Simulation summary

cobalt at the coincidence-lattice interface of rhodium (111) with the titanium-terminated (111) face of TiN, solute at its lowest-energy site, one per 1.00 nm², with TiN strained -0.4% and -0.4% to fit a 16:13 surface-cell match at 13.9° rotation / r2SCAN (remark: an idealized interface, with no sites tried inside the TiN) / shortest Co-Rh distance from the solute 2.61 Å / Bader charge of the Co solute 0.47 e / Hirshfeld magnetic moment of the Co solute 2.13 μB / Voronoi volume of the Co solute 13.4 Å³